{"compound": "Ge–Si scission in SiGe by F⁻(aq) with NH4⁺(aq) (cluster model: GeH3-SiH3)", "system": "3 further explicit waters, etchant at 1 mol/L, its parts already together, direct path with no adduct", "method": "PBE0-D3(BJ)/SMD//B3LYP-D4", "remark": "this method missed its lab check", "Gibbs energy of the reactant complex relative to the separated reactants (25 °C) [kJ/mol]": 28.0, "Gibbs energy of the first intermediate relative to the separated reactants (with the bond broken and a new group on the center, 25 °C) [kJ/mol]": 160.8, "Gibbs energy of the second intermediate relative to the separated reactants (with the bond broken and a new group on the center, 25 °C) [kJ/mol]": 165.2, "Gibbs energy of the product complex relative to the separated reactants (25 °C) [kJ/mol]": 61.9}
{"compound": "aqueous cleavage of the Si-O bond of Si(OH)3-OAs(OH)2 (a cluster model of arsenic-doped oxide) by HF with HCl", "system": "3 further explicit waters, etchant at 1 mol/L, its parts already together, associative path", "method": "LC-ωPBE-D3(BJ)/SMD//B3LYP-D4", "remark": "this method missed its lab check", "Gibbs energy of the reactant complex relative to the separated reactants (25 °C) [kJ/mol]": 11.4, "Gibbs energy of the first transition state relative to the separated reactants (Si-F forms and H transfer, 25 °C) [kJ/mol]": 46.1, "Gibbs energy of the first intermediate relative to the separated reactants (adduct, 25 °C) [kJ/mol]": 19.2, "Gibbs energy of the second intermediate relative to the separated reactants (adduct, 25 °C) [kJ/mol]": 37.8, "Gibbs energy of the third intermediate relative to the separated reactants (adduct, 25 °C) [kJ/mol]": 15.5, "Gibbs energy of the fourth transition state relative to the separated reactants (Si-O breaks, 25 °C) [kJ/mol]": 31.7}
{"compound": "hydrolysis of the Zr–O bond in the ZrO2 cluster model Zr(OH)3-OZr(OH)3 by H2O in aqueous solution", "system": "4 further explicit waters, in pure water, hydrolysis", "method": "r2SCAN-D4/SMD//B3LYP-D4", "remark": "this method missed its lab check; includes the metal's uptake of water; the metal may hold too few waters; forms with a further bridge, which can be much lower, were left out", "Gibbs energy of the reactant complex relative to the separated reactants (25 °C) [kJ/mol]": -87.4, "Gibbs energy of the transition state relative to the separated reactants (Zr-O breaks, 25 °C) [kJ/mol]": -42.0, "Gibbs energy of the product complex relative to the separated reactants (25 °C) [kJ/mol]": -66.9}
{"compound": "oxidation of the Ge-H bond of Ge(GeH3)3-H (Ge cluster model) by H2O2(aq) with HF(aq)", "system": "3 further explicit waters, etchant at 1 mol/L, its parts already together, one-step oxidation", "method": "r2SCAN-D4/SMD//B3LYP-D4", "remark": "this method missed its lab check", "Gibbs energy of the reactant complex relative to the separated reactants (25 °C) [kJ/mol]": 23.6, "Gibbs energy of the transition state relative to the separated reactants (Ge-O forms, H-O forms, Ge-H breaks, O-O breaks and H transfer, 25 °C) [kJ/mol]": 74.0, "Gibbs energy of the product complex relative to the separated reactants (25 °C) [kJ/mol]": -339.2}
{"compound": "Si–Si bond cleavage by water in the Si cluster model SiH2(SiH3)-SiH3 in the aqueous phase", "system": "1 further explicit water, in pure water, direct path with no adduct", "method": "PBE0-D3(BJ)/SMD//B3LYP-D4", "remark": "this method missed its lab check", "Gibbs energy of the reactant complex relative to the separated reactants (25 °C) [kJ/mol]": 18.8, "Gibbs energy of the transition state relative to the separated reactants (Si-O forms, Si-Si breaks and H transfer, 25 °C) [kJ/mol]": 156.1, "Gibbs energy of the product complex relative to the separated reactants (25 °C) [kJ/mol]": -25.0}
{"compound": "aqueous cleavage of the Si-O bond of SiH(SiH3)2-OH (a cluster model of silicon) by OH⁻", "system": "3 further explicit waters, etchant at 1 mol/L, associative path", "method": "r2SCAN-D4/SMD//B3LYP-D4", "remark": "this method missed its lab check", "Gibbs energy of the reactant complex relative to the separated reactants (25 °C) [kJ/mol]": -18.6, "Gibbs energy of the first transition state relative to the separated reactants (Si-O forms, 25 °C) [kJ/mol]": 31.9, "Gibbs energy of the intermediate relative to the separated reactants (adduct, 25 °C) [kJ/mol]": 17.1, "Gibbs energy of the second transition state relative to the separated reactants (Si-O breaks and H transfer, 25 °C) [kJ/mol]": 34.4, "Gibbs energy of the product complex relative to the separated reactants (25 °C) [kJ/mol]": -19.3}
{"compound": "cleavage of the Si–O bond in Si(C2H5)(CH3)2-OSiH3 (a model cluster for a silylated oxide or low-k dielectric) by aqueous HF2⁻", "system": "3 further explicit waters, etchant at 1 mol/L, associative path", "method": "PBE0-D3(BJ)/SMD//B3LYP-D4", "remark": "this method missed its lab check", "Gibbs energy of the reactant complex relative to the separated reactants (25 °C) [kJ/mol]": 25.7, "Gibbs energy of the first transition state relative to the separated reactants (Si-F forms, 25 °C) [kJ/mol]": 96.8, "Gibbs energy of the intermediate relative to the separated reactants (adduct, 25 °C) [kJ/mol]": 88.3, "Gibbs energy of the second transition state relative to the separated reactants (Si-O breaks and H transfer, 25 °C) [kJ/mol]": 90.6, "Gibbs energy of the product complex relative to the separated reactants (25 °C) [kJ/mol]": 30.2}
{"compound": "H3PO4-mediated Sn–O bond scission in aqueous Sn(CH3)2(OH)-OSn(OH)2CH3 (a molecular model of a tin-oxo photoresist)", "system": "3 further explicit waters, etchant at 1 mol/L, a path on which the metal first binds the new group", "method": "PBE0-D3(BJ)/SMD//B3LYP-D4", "remark": "this method missed its lab check; includes the metal's uptake of water; the metal may hold too few waters; forms with a further bridge, which can be much lower, were left out", "Gibbs energy of the reactant complex relative to the separated reactants (25 °C) [kJ/mol]": -36.5, "Gibbs energy of the first transition state relative to the separated reactants (Sn-O forms and Sn-O breaks, 25 °C) [kJ/mol]": -5.7, "Gibbs energy of the intermediate relative to the separated reactants (with the bond whole and a new group other than water on the metal, 25 °C) [kJ/mol]": -47.1, "Gibbs energy of the product complex relative to the separated reactants (25 °C) [kJ/mol]": -38.5}
{"compound": "aqueous cleavage of the Si-P bond in Si(OH)3-PH2 (cluster model of phosphorus-doped silicon) by OH⁻", "system": "3 further explicit waters, etchant at 1 mol/L, associative path", "method": "DLPNO-CCSD(T)/CBS//B3LYP-D4 plus ωB97M-V/SMD solvation", "remark": "this method missed its lab check", "Gibbs energy of the reactant complex relative to the separated reactants (25 °C) [kJ/mol]": -15.0, "Gibbs energy of the first transition state relative to the separated reactants (Si-O forms and H transfer, 25 °C) [kJ/mol]": 42.2, "Gibbs energy of the first intermediate relative to the separated reactants (adduct, 25 °C) [kJ/mol]": 9.1, "Gibbs energy of the second intermediate relative to the separated reactants (with the bond broken and a new group on the center, 25 °C) [kJ/mol]": -39.7, "Gibbs energy of the third transition state relative to the separated reactants (H transfer, 25 °C) [kJ/mol]": -27.5, "Gibbs energy of the product complex relative to the separated reactants (25 °C) [kJ/mol]": -92.9}
{"compound": "the aqueous cleavage of the Zr-O bond of Zr(OH)F2-OZr(OH)3 (a cluster model of ZrO2) by water", "system": "3 further explicit waters, in pure water, hydrolysis", "method": "ωB97M-V/C-PCM//B3LYP-D4", "remark": "this method missed its lab check; includes the metal's uptake of water; the metal may hold too few waters; forms with a further bridge, which can be much lower, were left out", "Gibbs energy of the reactant complex relative to the separated reactants (25 °C) [kJ/mol]": -156.8, "Gibbs energy of the transition state relative to the separated reactants (Zr-O breaks, 25 °C) [kJ/mol]": -96.3, "Gibbs energy of the product complex relative to the separated reactants (25 °C) [kJ/mol]": -117.4}
{"compound": "the aqueous oxidation of the Si-Si bond of SiF-Si at a corner of a ten-atom cage cut from silicon and capped with H, as on a (111) face (a cluster model of silicon) by H2O2 with HCl", "system": "3 further explicit waters, etchant at 1 mol/L, its parts already together, multistep oxidation", "method": "r2SCAN-D4/SMD//B3LYP-D4", "remark": "this method missed its lab check", "Gibbs energy of the reactant complex relative to the separated reactants (25 °C) [kJ/mol]": 29.5, "Gibbs energy of the intermediate relative to the separated reactants (adduct, 25 °C) [kJ/mol]": 80.7, "Gibbs energy of the second transition state relative to the separated reactants (Si-O forms, Si-Si breaks, O-O breaks and H transfer, 25 °C) [kJ/mol]": 64.5, "Gibbs energy of the product complex relative to the separated reactants (25 °C) [kJ/mol]": -467.9}
{"compound": "aqueous cleavage of the Ge-O bond of Ge(GeH3)(OH)2-OGeH3 (a cluster model of germanium's native oxide) by water", "system": "3 further explicit waters, in pure water, associative path", "method": "LC-ωPBE-D3(BJ)/SMD//B3LYP-D4", "remark": "this method missed its lab check", "Gibbs energy of the reactant complex relative to the separated reactants (25 °C) [kJ/mol]": 17.4, "Gibbs energy of the first transition state relative to the separated reactants (Ge-O forms and 2 H transfers, 25 °C) [kJ/mol]": 91.6, "Gibbs energy of the intermediate relative to the separated reactants (adduct, 25 °C) [kJ/mol]": 44.3, "Gibbs energy of the product complex relative to the separated reactants (25 °C) [kJ/mol]": 21.6}